r2SCAN+rVV10 run on bare MgO(100), surface O atom (bonded to 4 Mg, and to Si of the adsorbate; 0.7 Å above the adsorbate-free surface's top heavy atom) beside the adsorbed product of the step Si2Cl6 → SiCl3* + SiCl3* (SiCl3 = trichlorosilyl), coverage 0.71 per nm² (remark: the product may have lower forms) finished: d_min(O–Mg) = 2.26 Å, max. O-Mg bond distance = 2.42 Å, O–Si bond length to the adsorbate = 1.62 Å